Calculated properties

According to r2SCAN+rVV10, the reaction AlHMe2 → C2H6Al* + H* (by C-H scission, on the surface's metal atoms; AlHMe2 = hydridodimethylaluminium) on pristine TiN(100) (slab cell with a surface area of 1.16 nm²) has a partial charge of the reacting Ti atom at the transition state from Bader analysis of 1.87 e, a partial charge of the reacting C atom at the transition state from Bader analysis of -1.06 e and a partial charge of the reacting H atom at the transition state from Bader analysis of -0.26 e.